DFT results

According to DFT (r2SCAN), the (001) intermetallic LaNiRhGa2 surface [P4/nmm] (NM calculation) has a surface energy per unit area of 1.24 J/m2.

According to DFT (r2SCAN), intermetallic Cd2Zn [Fm-3m] has a shear modulus G of 17 GPa and a Young's modulus of 45 GPa.

At the r2SCAN+rVV10 level, In7AlSb8 [F-43m] shows a mean atomic volume of 33.9 Å³/atom.

At the r2SCAN+rVV10 level, the neutral V_Tl defect in thallium thulium sulfide TlTmS2 [R-3m] (thallium-rich environment) shows a defect formation energy of 1.11 eV.

According to an optimally tuned hybrid (PBE-based, with a spin-orbit correction), stannite CuZn2InSe4 has a calculated lowest direct band gap minus fundamental band gap from the optimally tuned hybrid of 0.00 eV.

According to DFT (r2SCAN), In6Al7 [R-3m] has a shear modulus G of 11 GPa and a Young's modulus of 32 GPa.

According to r2SCAN+U+rVV10, the nickel manganese oxide Ni7MnO16 [P-3m1] has a crystal density of 5.13 g cm⁻³ and an E_compound − E_competing phases of 164 meV per atom.

At the r2SCAN+U level, the cobalt manganese oxide Co2Mn3O8 [Pmn21] shows a magnetic moment of 0.23 μB per atom.